Computed values

rhombohedral NaCl₃ (sodium trichloride) (space group R3̄m, no. 166)
functional: vdW-DF-cx
remark: doubtful
orientationally averaged effective hole mass (harmonic average): 2.505 mₑ

YAP (yttrium orthoaluminate), biaxially strained by +1% in the (100) plane
functional: DFT (r2SCAN)
orientationally averaged effective hole mass (harmonic average): 1.058 mₑ
strain energy per atom: 2.403 meV per atom
average in-plane stress (tensile positive): 4.002 GPa

triclinic C₃₀H₁₂O₄ (space group P1̄, no. 2)
functional: HSE06+D3(BJ)
remark: doubtful
orientationally averaged effective hole mass (harmonic average): 1.874 mₑ

C4H12Ag2N4O8Pt (space group P21/c), at 1.5 GPa
functional: r2SCAN+D3(BJ)
remark: doubtful
orientationally averaged effective hole mass (harmonic average): 0.921 mₑ

monoclinic C₂H₈CdI₂N₄S₂ (space group P2₁/c, no. 14)
functional: SG4
orientationally averaged effective hole mass (harmonic average): 1.334 mₑ

carbon dioxide phase III, P = 1 GPa
functional: DFT (LDA)
orientationally averaged effective hole mass (harmonic average): 2.788 mₑ

LuAgOSe (space group P4/nmm)
functional: PBEsol+SOC
orientationally averaged effective hole mass (harmonic average): 0.282 mₑ

rhombohedral TlAg₂BiCl₆ (space group R3̄, no. 148)
functional: DFT (r2SCAN)
remark: doubtful
orientationally averaged effective hole mass (harmonic average): 4.188 mₑ